DFT results

antiferrodistortive TiSrO3, vacancy on the Ti sublattice (V_{Ti}), total spin moment of 0 μB in the -2 charge state and 1 μB in the -3 charge state, with a metastable structure in the -2 charge state by HISS (remark: one charge is never the lowest (negative U); one vibration describes it poorly; depends on the cell's size; may include a distortion of the host itself; such values missed their lab check) → effective mode energy in charge state -2, one-dimensional -2/-3 configuration coordinate 66 meV, effective mode energy in charge state -3, one-dimensional -2/-3 configuration coordinate 27 meV
InGaZnO4 (P2/m), Mg on Zn's site next to a vacancy of Zn, with its cations ordered, net spin 1 μB at charge -1 and 0 μB at charge -2 by r²SCAN (remark: one charge is never the lowest (negative U); such values missed their lab check) → effective mode energy in charge state -1, one-dimensional -1/-2 configuration coordinate 25 meV, reorganisation energy λ for q = -2, starting at the q = -1 equilibrium geometry 0.41 eV, electron–phonon coupling strength (Huang–Rhys factor) in charge state -2, from the geometry of charge state -1 8.3, effective mode energy in charge state -2, one-dimensional -1/-2 configuration coordinate 32 meV, photoluminescence linewidth at 0 K for recombination of a conduction-band electron with the defect in charge state -1 0.37 eV
beta-Ga2O3 (C2/m), Ca on Ga's site next to a vacancy of O, on the Ga site with 4 O neighbours at a mean 1.84 Å and the O site with 3 Ga neighbours at a mean 1.91 Å, net spin 2 μB at charge +3 and 1 μB at charge +2 by r²SCAN (remark: one charge would lose its carrier to a band; such values missed their lab check) → effective mode energy in charge state +3, one-dimensional +3/+2 configuration coordinate 29 meV, reorganisation energy λ for q = +2, starting at the q = +3 equilibrium geometry 0.81 eV, electron–phonon coupling strength (Huang–Rhys factor) in charge state +2, from the geometry of charge state +3 18, effective mode energy in charge state +2, one-dimensional +3/+2 configuration coordinate 36 meV, photoluminescence linewidth at 0 K for recombination of a conduction-band electron with the defect in charge state +3 0.43 eV
monoclinic HfO2 (P21/c), Ba on Hf's site next to F on O's site, on the O site with 3 Hf neighbours at a mean 2.08 Å, net spin 0 μB at charge +1 and 1 μB at charge 0 by HSE06 (remark: one charge is never the lowest (negative U); such values missed their lab check) → effective mode energy in charge state +1, one-dimensional +1/0 configuration coordinate 45 meV, reorganisation energy λ for q = 0, starting at the q = +1 equilibrium geometry 4.04 eV, electron–phonon coupling strength (Huang–Rhys factor) in charge state 0, from the geometry of charge state +1 130, effective mode energy in charge state 0, one-dimensional +1/0 configuration coordinate 29 meV
cubic Sc2O3 (Ia-3), Mg on Sc's site, on the Sc site with 6 O neighbours at a mean 2.12 Å, net spin 2 μB at charge +1 and 1 μB at charge 0 by DD-r²SCAN (remark: the same atoms are lower as another defect; such values missed their lab check) → effective mode energy in charge state +1, one-dimensional +1/0 configuration coordinate 43 meV, reorganisation energy λ for q = 0, starting at the q = +1 equilibrium geometry 1.49 eV, electron–phonon coupling strength (Huang–Rhys factor) in charge state 0, from the geometry of charge state +1 28, effective mode energy in charge state 0, one-dimensional +1/0 configuration coordinate 49 meV, photoluminescence linewidth at 0 K for recombination of a conduction-band electron with the defect in charge state +1 0.66 eV